Simulation summary

| formula | space group | theory | elastic-constant Debye temperature T_D [K] |
|---|---|---|---|
| KLiPb2S3 | Cm, No. 8 | GGA-PBEsol | 136.2 |
| AgPbTeF | P4/nmm, No. 129 | BEEF-vdW | 166.6 |
| MgPbSnS3 | P3m1 | r²SCAN | 288.9 |
| PdCu2Ag | P4/mmm, No. 123 | GGA-PBEsol | 308.7 |
| Nb2Rh2AlSb | I-42d, No. 122 | r²SCAN | 382.4 |
| BaTiS3 | P3m1, No. 156 | GGA-PBEsol | 283.5 |
| Be8Ta3Ti | Fmmm, No. 69 | r²SCAN | 623.8 |
| Hf3WCo2Ge3 | Amm2, No. 38 | r²SCAN | 370.8 |
| ScCoC2 | Amm2, No. 38 | r²SCAN | 683.8 |
| RuCu2 | Cmcm, No. 63 | r²SCAN | 344.7 |
| MgLa2SiS6 | R-3 | GAM | 247.2 |
| Zn3SnPb2As3Sb3 | Cm, No. 8 | r²SCAN | 208.5 |